First-principles data

| Formula | Space group | Case | Functional | Remark | Result |
|---|---|---|---|---|---|
| AuCu3 | P-6m2 | neutral Au vacancy, 36-atom cell | DFT-PBE | - | density of states within about 0.4 eV of the Fermi level 0.298 states/eV per atom |
| Sr3LaSi8 | R32, rhombohedral | As-on-Si substitution (site 1 of 2), 1/16 substitution | optB88-vdW | - | density of states within about 0.4 eV of the Fermi level 0.348 states/eV per atom |
| ZrCuSiAs | P4/nmm, tetragonal | - | DFT (LDA) | - | density of states within about 0.4 eV of the Fermi level 0.195 states/eV per atom |
| Ti2OSSe | P-6m2, hexagonal | neutral Ti vacancy (3-fold site), 30-atom simulation cell | DFT (LDA) | - | density of states within about 0.4 eV of the Fermi level 0.478 states/eV per atom |
| L12 Pt3Pb | Pm-3m | - | DFT-PBEsol | - | density of states within about 0.4 eV of the Fermi level 0.318 states/eV per atom |
| CsRbW4O12 | F-43m | - | DFT (LDA) | - | density of states within about 0.4 eV of the Fermi level 0.503 states/eV per atom |
| In | Im-3m | Cd substituting for In, 1 in 32 | DFT (r2SCAN) | doubtful | density of states within about 0.4 eV of the Fermi level 0.491 states/eV per atom |
| Pu2C3-type La2C3 | - | neutral C vacancy, 40-atom simulation cell | PBE+D4 | - | density of states within about 0.4 eV of the Fermi level 0.565 states/eV per atom |
| Nb2CS2 | - | Sb-on-S substitution in a sheet, x_Sb = 25% | DFT-PBE | - | density of states within about 0.4 eV of the Fermi level 0.324 states/eV per atom |
| 2H-BaCoO3 | P63/mmc | neutral Ba vacancy, 30-atom cell | DFT-PBEsol | - | density of states within about 0.4 eV of the Fermi level 0.433 states/eV per atom; spin polarisation near the Fermi level -64.77 %; net spin moment of the cell 8.001 μB; largest spin moment on one atom 0.946 μB |
| HfZrN2 | P-6m2 | - | DFT-PBEsol | - | density of states within about 0.4 eV of the Fermi level 0.247 states/eV per atom; shear modulus (Hill average) 166.3 GPa; Young's modulus (Hill average) 415.2 GPa; elastic constant C11 529.5 GPa; elastic constant C12 152.8 GPa; elastic constant C13 136.8 GPa |
| Nb4C3 | R-3m | B substituting for C (site 2 of 2), 1 in 12 | DFT-PBEsol | - | density of states within about 0.4 eV of the Fermi level 0.392 states/eV per atom |
| Hf2Ti3N5 | R-3m | Zr substituting for Ti (site 1 of 2), 16.7% Zr | DFT-PBEsol | - | density of states within about 0.4 eV of the Fermi level 0.354 states/eV per atom |
| B20 PtAl | P213 | - | DFT (r2SCAN) | doubtful | density of states within about 0.4 eV of the Fermi level 0.156 states/eV per atom |
| Co3Fe2NiP4 | Pmm2 | - | DFT (LDA) | - | density of states within about 0.4 eV of the Fermi level 0.707 states/eV per atom; spin polarisation near the Fermi level -37.50 %; largest spin moment on one atom 1.019 μB |
| CoNi3Si4 | Pm, monoclinic | neutral antisite Co on the Si sublattice (site 1 of 4), 32-atom simulation cell | DFT-PBEsol | - | density of states within about 0.4 eV of the Fermi level 0.417 states/eV per atom; spin polarisation near the Fermi level -19.65 %; net spin moment of the cell 2.333 μB; largest spin moment on one atom 1.605 μB |
| ordered Mg0.5Zn0.5Ag3 | P4/mmm, tetragonal | neutral Mg self-interstitial, 32-atom simulation cell | DFT-PBEsol | - | density of states within about 0.4 eV of the Fermi level 0.270 states/eV per atom |
| Hf3Si3P8 | Imm2, orthorhombic | neutral P self-interstitial, 28-atom simulation cell | DFT-PBE | - | density of states within about 0.4 eV of the Fermi level 0.358 states/eV per atom |
| HfZrTiN3 | P3m1, trigonal | F-on-N substitution (next to 3 Ti and 3 Zr), 1/12 substitution | LAK | - | density of states within about 0.4 eV of the Fermi level 0.365 states/eV per atom |
| GaAl5 | C2/m, monoclinic | - | DFT (LDA) | - | density of states within about 0.4 eV of the Fermi level 0.406 states/eV per atom |
| bcc Fe | Im-3m, cubic | Ag at a substitutional site, 1/32 substitution | DFT (LDA) | - | density of states within about 0.4 eV of the Fermi level 1.037 states/eV per atom; spin polarisation near the Fermi level 16.78 %; largest spin moment on one atom 2.192 μB |
| NbWSi4 | P-1, triclinic | - | DFT-PBEsol | - | density of states within about 0.4 eV of the Fermi level 0.259 states/eV per atom; shear modulus (Hill average) 167.3 GPa; Young's modulus (Hill average) 395.0 GPa; Poisson's ratio (Hill average) 0.181; longitudinal speed of sound in a polycrystal 7.440 km/s; transverse speed of sound in a polycrystal 4.646 km/s |
| Pt2STeSe2 | P3m1, trigonal | - | DFT (LDA) | - | density of states within about 0.4 eV of the Fermi level 0.315 states/eV per atom |
| ordered Ta0.5Nb0.5C | P-6m2, hexagonal | neutral antisite Nb on the Ta sublattice, 32-atom simulation cell | DFT-PBE | - | density of states within about 0.4 eV of the Fermi level 0.376 states/eV per atom |